Simulation summary

With ωB97X-D3(BJ), we obtain for gaseous SiHCl3 (name: trichlorosilane (TCS)) a zero-point energy of 0.392 eV, a lowest harmonic wavenumber of 175 cm-1 and a highest harmonic wavenumber of 2341 cm-1.
With transition-state theory on rev-vdW-DF2//r2SCAN+rVV10, we obtain for pinacolborane adsorbed on methylated a-SiO2 (SiOCH model) with 2.8 Si-CH3 and 1.4 OH per nm² (1.45 nm² cell) (remark: not checked against measurements; one patch of a glass that a learned potential made; the slab may have a lower form) a Arrhenius activation energy of molecular desorption (250 °C) of 0.60 eV, a log10 of the rate constant of molecular desorption in s⁻¹ (150 °C) of 10.2, a log10 of the rate constant of molecular desorption in s⁻¹ (250 °C) of 11.6, a log10 of the rate constant of molecular desorption in s⁻¹ (350 °C) of 12.5 and a log10 of the rate constant of molecular desorption in s⁻¹ (450 °C) of 13.1.
With LAK, we obtain for orthorhombic V3GeC in #63 (r2SCAN structure, axes a < c < b) a ballistic conductance per area (across the (001) plane) of 0.608 ×10¹⁵ S/m², a ballistic conductance per area (across the (100) plane) of 0.352 ×10¹⁵ S/m², a ballistic conductance per area (across the (010) plane) of 0.384 ×10¹⁵ S/m², a ballistic conductance per area (across the (110) plane) of 0.356 ×10¹⁵ S/m², a ballistic conductance per area (across the (101) plane) of 0.430 ×10¹⁵ S/m² and a ballistic conductance per area (across the (011) plane) of 0.581 ×10¹⁵ S/m².
With r2SCAN+rVV10//rev-vdW-DF2, we obtain for Cl loss from adsorbed Mo(NH)Cl3 to give Mo(NH)Cl2* and Cl* on β-Mo2N(001) with Mo/N termination (remark: the same calculation in rev-vdW-DF2 missed its lab check; the program warned about an electronic state) an activation barrier from the adsorbed reactant of 0.46 eV.
Calculations on an In atom (with a share of the trapped electrons; neighbours O at 2.12, 2.15 and 2.23 Å; nearest metal Ga at 2.72 Å; 3.9 Å from the defect) at an O vacancy holding one H (charge -1; as H on metal; the missing O was bonded to 2 In and 1 Ga; nearest metals Ga at 1.8 Å, In at 2.2 Å, In at 2.5 Å, Ga at 3.2 Å and In at 3.5 Å) in reduced-density amorphous InGaZnO4 (ρ = 5.24 g cm⁻³) with r2SCAN meta-GGA (remark: not checked against measurements; a learned potential made the glass; metals trap two of the electrons, and in HSE06 such forms are almost never as stable as charge +1; includes a lasting rearrangement of the glass; without the cell's charged background, about 0.2 eV higher per unit of positive charge; with the core hole its sign may differ) yield an initial-state In 1s binding-energy shift (relative to its element's mean in the defect-free film) of 0.24 eV and an initial-state In 1s binding-energy shift (relative to the same atom without the defect) of -0.10 eV.
Calculations on the aqueous oxidation of the Si-Si bond of Si(GeH3)(SiH3)(OH)-SiH3 (a cluster model of SiGe) by HO2⁻ (3 further explicit waters, etchant at 1 mol/L, multistep oxidation) with ωB97M-V/SMD//B3LYP-D4 (remark: this method missed its lab check) yield a Gibbs energy of the reactant complex relative to the separated reactants (25 °C) of -15.7 kJ/mol, a Gibbs energy of the first transition state relative to the separated reactants (Si-O forms, 25 °C) of 17.2 kJ/mol, a Gibbs energy of the intermediate relative to the separated reactants (adduct, 25 °C) of -4.9 kJ/mol, a Gibbs energy of the second transition state relative to the separated reactants (Si-O forms, Si-Si breaks, O-O breaks and H transfer, 25 °C) of 14.4 kJ/mol and a Gibbs energy of the product complex relative to the separated reactants (25 °C) of -535.1 kJ/mol.
Calculations on the aqueous cleavage of the Ge-Si bond of GeH(OH)2-SiH3 (a cluster model of SiGe) by HF (3 further explicit waters, etchant at 1 mol/L, associative path) with PBE0-D3(BJ)/SMD//B3LYP-D4 (remark: this method missed its lab check; the change with temperature is unreliable; ωB97M-V's barriers for Ge and SiGe are far above those from measured etch rates) yield a log10 of the Eyring rate per bond in s⁻¹ (80 °C, 1 mol/L of etchant) of -10.9.
With rev-vdW-DF2, we obtain for the reaction CH3CH(CH3)NC(CH3)(O)NCH(CH3)CH3* → CH3CH(CH3)NC(CH3)O* + CH3CH(CH3)N* on Cu(111) (remark: not checked against measurements) a reaction energy (each species adsorbed separately) of -1.89 eV.
Calculations on La on Hf's site in monoclinic HfO2 in P21/c (net spin 3 μB at charge +2 and 2 μB at charge +1) with HSE06 + one-dimensional multiphonon theory (remark: the same atoms are lower as another defect; the host also self-traps holes; from an extrapolated curve; such values missed their lab check badly, and real capture can be far faster) yield a direct multiphonon capture cross-section at 300 K (hole capture at charge +1) of 2.9e-19 cm², a direct multiphonon capture cross-section at 150 K (hole capture at charge +1) of 1.4e-21 cm², a direct multiphonon capture cross-section at 450 K (hole capture at charge +1) of 3.3e-18 cm², a direct multiphonon capture coefficient at 300 K (hole capture at charge +1) of 1.9e-12 cm³/s and an activation energy of the capture cross-section near 300 K (hole capture at charge +1) of 0.17 eV.
With ωB97X-D3(BJ), we obtain for the transition state of the gas-phase ligand exchange TaI5 + Al(C2H5)3 → Ta(C2H5)I4 + Al(C2H5)2I (singlet path) a Al-I distance (forming bond) of 2.77 Å and a Al-I Mayer bond order (forming bond) of 0.51.
Calculations on H2O adsorbed on a full inhibitor layer of bis(dimethylamino)dimethylsilane (bound by SiMe2(NMe2)2 + H* → SiC4H12N* + C2H7N; 2.0 per nm²) on a-TiO2 slab with 4.1 surface OH per nm² (1.46 nm² cell, gas at 10 Pa) with transition-state theory on HSE06-D3(BJ)//r2SCAN+rVV10 (remark: r2SCAN+rVV10 missed its lab check on layers' densities and losses; one patch of a glass that a learned potential made) yield a log10 of the equilibrium fractional coverage by the intact molecule, ignoring reactions (250 °C) of -6.7.
Calculations on 3C-SiC (space group F-43m) doped with 3.0×10²¹ cm⁻³ Sb occupying 6.25% of the Si sites (periodic array of neutral dopants, at the undoped r2SCAN lattice, no spin-orbit coupling) with HSE06 on r2SCAN geometries (remark: not checked against measurements) yield a number of free electrons per dopant of 1 and a calculated band gap of the undoped host of 2.223 eV.
Calculations on In-substituted wurtzite GaN (16.7% cation-site substitution) (stress-free, one quasi-random Ga40In8N48 cell) with DFT-LDA (remark: the same calculation in r2SCAN+rVV10 missed its lab check) yield an optical permittivity perpendicular to c of 6.05 and an optical permittivity along c of 6.24.
Calculations on a C atom (in C11H24N3Zr, which has no bond to the surface; bonded to 3 H and N; C-N 1.44 Å) of reacted ZrCp(NMe2)3 (turned into C11H24N3Zr (with H from the slab, with no bond to the surface)) on ruthenium (0001) bearing a complete H adlayer in the fcc positions (coverage 0.99 per nm²) with r2SCAN ΔSCF on r2SCAN+rVV10 geometries (remark: not checked against measurements; other products may be lower; the hole is probably overscreened in this small cell; a charge-transfer final state, so the main line may lie higher) yield a core-level C 1s binding-energy shift (relative to C bonded to 3 H and N in gaseous ZrCp(NMe2)3, after adding the adsorbate-free surface's work function) of 0.63 eV and a final-state (screening) part of the C 1s shift (relative to C bonded to 3 H and N in gaseous ZrCp(NMe2)3, after adding the adsorbate-free surface's work function) of -1.35 eV.
With PBEsol on HSE06 geometries, we obtain for a vacancy on the aluminum sublattice in alpha-alumina in #167 (charge 0, spin 3/2, about C3 symmetry, nucleus: Al with 6 O at 1.76 to 2.08 Å, 1.94 Å from the atom with the most spin, mean of 3 alike) (remark: the ground state is unsure) a quadrupole coupling eQVzz/h of ²⁷Al of -4.51 MHz and a net spin on the atom (in its Voronoi cell) of -0.005 electrons.
Calculations on the aqueous cleavage of the Si-C bond of Si(OH)3-C≡CH (a cluster model of a low-k film, as made or after a plasma) by acid hydrolysis with H3O⁺ (3 further explicit waters, etchant at 1 mol/L, associative path) with ωB97M-V/SMD//B3LYP-D4 (remark: this method missed its lab check; probably too high, as the hydronium must stay beside the bond) yield a Gibbs energy barrier at 25 °C (largest rise from the reactants or any minimum reached first) of 149.5 kJ/mol, a log10 of the Eyring rate per bond in s⁻¹ (25 °C, 1 mol/L of etchant) of -13.4 and a log10 of the second-order Eyring rate constant per bond in L mol⁻¹ s⁻¹ (25 °C, dilute limit) of -13.4.
With a collision-limit estimate on r2SCAN-D4//PBE0-D3(BJ), we obtain for the gas-phase reaction Ga(guan)3 → Ga(guan)2 + guan (guan: N,N'-diisopropyl-2-dimethylamidoguanidinato) (remark: not checked against measurements) a log10 of an upper bound on the high-pressure rate constant in s⁻¹ (200 °C) of -9.8, a log10 of an upper bound on the high-pressure rate constant in s⁻¹ (300 °C) of -4.2 and a log10 of an upper bound on the high-pressure rate constant in s⁻¹ (400 °C) of -0.2.
With ωB97M-V//ωB97X-D3(BJ), we obtain for gaseous Se(OEt)2 (name: diethoxoselenium) a Se 4p share of the extra electron's orbital in the relaxed anion of 57 %, a O 2p share of the extra electron's orbital in the relaxed anion of 35 % and a root-mean-square radius of the extra electron's orbital in the relaxed anion of 1.9 Å.
With PW6B95-D3(BJ)//ωB97X-D3(BJ), we obtain for an intermediate complex in the gas-phase insertion reaction of AlH(CH3)2 with SiCl2 forming Al(SiHCl2)(CH3)2 (singlet, with both the old and the new bonds, off the path) (remark: not checked against measurements) an enthalpy at 298 K relative to the separated reactants of -133.6 kJ/mol.
With r2SCAN-D4//ωB97X-D3(BJ), we obtain for the gas-phase dissociation InMeCl → InCl + CH3 (remark: not checked against measurements) a bond dissociation energy at 0 K of 0.57 eV.
With rev-vdW-DF2, we obtain for gaseous Ga2(NiPr2)2H4 (from the crystal with space group C2/c, 2 formula units per primitive cell, hypothetical packing copied from the Al analogue) a dipole moment of 0.00 D, a lowest harmonic wavenumber of 7 cm-1 and a mean Ga-N bond length of 2.047 Å.
Calculations on a Ga vacancy near the interface of amorphous Al2O3 on amorphous InGaZnO4 (0.4 Å into the amorphous InGaZnO4 from interface 1) with HSE06 hybrid DFT (remark: one site in one model; a metastable level; includes a wider rearrangement of the stack; this method missed its lab check) yield a transition level above valence band of amorphous InGaZnO4 (0/-1) of 1.61 eV.
Calculations on the aqueous cleavage of the Sb-O bond of Sb(OH)2-OSb(OH)2 (a cluster model of the native oxide of a III-V compound of Sb) by HCl (3 further explicit waters, etchant at 1 mol/L, its parts already together, associative path) with ωB97M-V/C-PCM//B3LYP-D4 (remark: this method missed its lab check; the change with temperature is unreliable) yield a log10 of the Eyring rate per bond in s⁻¹ (80 °C, 1 mol/L of preassociated etchant) of 7.9.
Calculations on the gas-phase dissociation ZrF4(thf) → ZrF3(thf) + F (thf: tetrahydrofuran) with ωB97M-V//ωB97X-D3(BJ) (remark: not checked against measurements) yield a bond dissociation energy at 0 K of 6.77 eV.
With HSE06 hybrid DFT, we obtain for an O vacancy (charge +1; the missing O was bonded to 1 In, 1 Ga and 1 Zn; nearest metals Zn at 1.7 Å, Ga at 1.9 Å, In at 2.7 Å, Zn at 3.3 Å and Zn at 3.3 Å) in amorphous InGaZnO_x (In/Ga/Zn molar ratio 5/1/6) (remark: not checked against measurements; a learned potential made the glass; it may ionize in a larger cell) an energy relative to the mean of the two neighbouring charge states (positive if this form is never stable) of 0.59 eV.
Calculations on H2O adsorbed on a full inhibitor layer of (dimethylamino)trimethylsilane (bound by SiMe3(NMe2) + H* → SiC3H9* + C2H7N; 3.0 per nm²) on hydroxylated monoclinic ZrO2 (-111) surface with a bridging OH density of 4.5 nm⁻² (1.33 nm² cell) with transition-state theory on optB88-vdW//r2SCAN+rVV10 (remark: r2SCAN+rVV10 missed its lab check on layers' densities and losses) yield a Arrhenius activation energy of molecular desorption (250 °C) of 0.66 eV, a log10 of the rate constant of molecular desorption in s⁻¹ (150 °C) of 8.7, a log10 of the rate constant of molecular desorption in s⁻¹ (250 °C) of 10.2, a log10 of the rate constant of molecular desorption in s⁻¹ (350 °C) of 11.2 and a log10 of the rate constant of molecular desorption in s⁻¹ (450 °C) of 12.0.
Calculations on gaseous Se(iPr)Cl (name: chloro(isopropyl)selenium) with binary-encounter-Bethe (BEB) theory on Hartree-Fock orbitals with an ωB97M-V threshold (remark: not checked against measurements) yield an electron-impact ionization rate coefficient (Maxwellian electrons, kT = 2 eV) of 5.2e-16 m³/s, an electron-impact ionization rate coefficient (Maxwellian electrons, kT = 3 eV) of 3.6e-15 m³/s, an electron-impact ionization rate coefficient (Maxwellian electrons, kT = 5 eV) of 2.2e-14 m³/s and an electron-impact ionization rate coefficient (Maxwellian electrons, kT = 10 eV) of 1.1e-13 m³/s.
Calculations on Al0.75Sc0.25N:Ca (rock salt, 6.25 cation% Ca, 2.08% of N sites vacant for charge compensation) (stress-free, one quasi-random Al33Sc12Ca3N47 cell) with r2SCAN+rVV10 (remark: not checked against measurements) yield a lattice constant a of 4.230 Å.
Calculations on the reaction Ti(cyclo[CCHCHCHCH])Cl3* → TiCl3* + cyclo[CCHCHCHCH]* on Al-terminated γ-TiAl(110) with rev-vdW-DF2 (remark: this method missed its lab check) yield an activation barrier from the adsorbed reactant of 0.58 eV.
With LAK ΔSCF on r2SCAN geometries, we obtain for a Ti atom (bonded to 5 N at 1.96 to 2.13 Å and 1 O at 2.24 Å; bonded to the added O; 2.0 Å into the electrode from the electrode's outer plane) at O on N's site (4.3 Å into the electrode from the electrode's outer plane) in a stack of amorphous HfO2 between TiN(001) electrodes with 5.2 more O per nm² (remark: atoms' shifts narrowly missed their lab check; one small model of the interface; the stack has a lower, rebuilt form) a core-level Ti 2p3/2 binding energy (from the Fermi level, calibrated to one measured line) of 455.39 eV and a core-level Ti 2p binding-energy shift (relative to the mean line inside the electrode without the defect) of 0.46 eV.
With scalar-relativistic CCSD(T), we obtain for the F + Ir system (two neutral atoms in free space) (lowest electronic state found, classical scattering by the repulsive part of the potential, by centre-of-mass energy) (remark: not checked against measurements) a momentum-transfer cross section (at 100 eV) of 3.01 Å², a momentum-transfer cross section (at 300 eV) of 1.87 Å², a momentum-transfer cross section (at 1000 eV) of 1.00 Å² and a momentum-transfer cross section (at 3000 eV) of 0.496 Å².
Calculations on the Mn + Br system (two neutral atoms in free space) (lowest electronic state found, positive if the Br end is positive) with scalar-relativistic r2SCAN yield a dipole moment (2 Å apart) of -0.50 D.